formula; symmetry; case; functional; remark; result; expt.
famatinite-type Cu3AsSe4; -; Ge_As defect, 1 in 4; DFT (PBEsol); -; density of states within about 0.4 eV of the Fermi level 0.375 states/eV per atom; -
(11-20)-oriented Ti2CO surface; R-3m; 7.5 Å film; RPBE; -; work function 2.70 eV; -
(110)-oriented MgO surface; -; 7.4 Å film; HSE06@PBE; -; electron affinity 2.41 eV; MgO (Fm-3m): electron affinity = 1 eV
Li2RhGa; F-43m; -; DFT (PBE); doubtful: it includes the strain energy of another functional's geometry; formation energy -0.46 eV/atom; -